Calculated properties

Compound; Space group; Method; Average of the 6 shortest interatomic distances from the Ge site [angstrom]
HfGe2SiO8; Pm, #6; PBEsol; 1.905
Ti2ZrMoGe4; C2/m, #12; r²SCAN; 2.618
ordered Ge0.5Si0.5O2; C2/m, #12; PBEsol; 1.867
GeSSe; P2_1/m, #11; PBE+D3(BJ); 2.493